First-principles data

* AgAlGeO<sub>4</sub> (I-4), I-4 ordered phase, 33% dissimilar pairs: MACE-MPA-0 (machine-learned potential) enthalpy of formation -1.90 eV per atom
* In4AlAs4Sb (Imm2): DFT-HSE06 calculated minimum direct band gap 0.584 eV
* AgBr3 (R-3m): PET-OMat-S (machine-learned potential) V/N 32.9 Å³/atom
* K2FeRuO6 (R3m), -0.5% uniaxial strain along [0001]: DFT-r2SCAN V/N 13.5 Å³/atom
* Pt<sub>2</sub>Se<sub>3</sub> (R-3m), -1% (0001) biaxial strain: BEEF-vdW calculated energy band gap 0.00 eV
* Co2BiO6 (P-31m): DFT-PBEsol calculated energy band gap 0.00 eV
* Na<sub>2</sub>PbF<sub>2</sub>I<sub>4</sub> (I4/mmm): SevenNet-l3i5 (machine-learned potential) V/N 32.0 Å³/atom
* In<sub>2</sub>AlAsSb<sub>2</sub> (F222), under uniaxial strain of +3% in the [001] direction, other dimensions fixed: DFT-PBEsol electronic density of states near the Fermi level (within about 0.2 eV) 0.411 states/eV per atom, strain energy 6.640 meV/atom, uniaxial stress (tension positive) 2.838 GPa